Simulation summary

compound  space group  case  functional  remark  result  measured
AlB2-type HfB2  -  Te_B center, 1/16 substitution  r²SCAN+SOC  -  DOS within ~0.4 eV of E_F 0.257 states/eV per atom  -
Ag3 Al1  P4/mmm  neutral V_Al center, 32-atom supercell  GGA-PBEsol  -  DOS within ~0.4 eV of E_F 0.280 states/eV per atom  -
Ge2 Rh3 Zr1  P6_3/mmc  neutral Ge_Rh center (11-fold site), pure-element reservoirs, 36-atom supercell  HSE  doubtful: it includes the strain energy of another functional's geometry  E_f 2.76 eV  -
Br2 O1 V1  Immm  -  HISS  -  magnetization M 0.25 μB/atom  -
Se3 Sn2  R-3c  (0001) surface, thickness t = 9.7 Å  r²SCAN  -  ⟨d_NN⟩ 2.743 Å; slab thickness between the outermost nuclei 8.452 Å; shortest interatomic distance 2.694 Å  -
YPdZn  P31m  Hf substituting for Y, 1 in 9  r²SCAN  -  a-axis lattice constant 7.245 Å; lattice parameter c 3.803 Å; average distance from the dopant site to its 11 nearest neighbors 2.981 Å; per-atom volume change ΔV/V_0 -1.593 %  -
CaHfS3  Pnma  -  HSE  -  calculated lowest direct band-gap energy E_dir 2.339 eV  -
Fe1 Pt3 V2  Cmmm  (0 1 0) surface, thickness t = 5.7 Å  PBEsol+DMFT  not the ground state  largest lasting magnetic moment of any d shell in the paramagnetic regime 2.317 Bohr magnetons; highest instantaneous on-site magnetic moment of the d electrons 2.644 Bohr magnetons  -
O2 Pb1  Pnma  Zr_Pb center, 1/8 substitution  r²SCAN  -  ΔE_sub -8.08 eV  -
Cr3Mn4  I4/mmm  (101) surface, 8.2 Å film  DFT-LDA  -  DOS within ~0.2 eV of E_F 1.371 states/eV per atom  -
L12 TiAl3  -  -  r²SCAN-L  -  formation energy per atom -0.41 eV per atom  TiAl3 (I4/mmm): formation enthalpy = -35 kcal/mol, or -0.379 eV/atom (298 K)
ordered TaMoSe2.5Te1.5  P1  neutral V_Ta center (next to 5 Se and 1 Te), pure-element reservoirs, 24-atom supercell  rev-vdW-DF2  -  E_f 3.15 eV  -